Calculated properties

* BaPt2Sb2 [C2/m], (110) surface, ending in Sb over BaPtSb: r²SCAN surface energy 0.60 J/m²
* Pd3In7 [Im-3m], (100) surface, ending in half a plane of In over 4 In: r²SCAN surface energy 1.08 J/m²
* trigonal Cr$_2$N [P$\bar{3}$1m], (10$\bar{1}$0) facet, top layer Cr$_2$N, then Cr$_2$N and Cr$_2$N: r²SCAN surface energy 2.25 J/m²
* monoclinic Mg$_8$IrAu$_2$ [C2/m], (100) facet, top layer MgAu, then Mg: r²SCAN surface energy 1.01 J/m²
* NiAs-type BaO, (11$\bar{2}$4) facet, top layer BaO, then BaO: r²SCAN surface energy 0.63 J/m²
* orthorhombic YSc [Pmma], (101) facet, top layer Sc, then Y: r²SCAN surface energy 1.22 J/m²
* α-SnSe [Pnma], (011) facet, top layer Sn, then Se: r2SCAN+rVV10 surface energy 0.44 J/m²
* rhombohedral Sc$_4$Ni$_2$IrCu [R$\bar{3}$m], (10$\bar{1}$1) facet, top layer half a plane of Cu, then Sc: r²SCAN surface energy 1.71 J/m²